Simulation summary

Calculations on a F atom occupying an As lattice site in zinc blende AlAs (1×10²⁰ cm⁻³ defects in the +2 charge state, F displaced from the lattice site on relaxation, without phonon–carrier scattering) with PBEsol (partly with r2SCAN force constants) + T-matrix and Boltzmann transport (remark: the same calculation in r2SCAN missed its lab check on dopants that give free carriers; the defect's scattering is probably a little low) yield a lattice thermal conductivity at 300 K with defect scattering from force-constant changes only of 20.7 W m-1 K-1.